monoclinic hafnium oxide, lutetium–indium complex (LuHf–InHf), charge -1, spin 1/2, about C1 symmetry, nucleus: Hf with 7 O at 2.05 to 2.21 Å, 2.1 Å from the atom with the most spin; r2SCAN on HSE06 geometries (remark: this charge is never the stable one); net spin within the atom's Voronoi cell -0.016 electrons